Simulation summary

compound, space group, system, method, total magnetic moment per atom [μ_B/atom]
tetragonal AlCGaLaMn2, No. 99, -, LDA, 0.20
cubic AgNi3, No. 221, on the lattice of Ni3In, TPSS, 0.39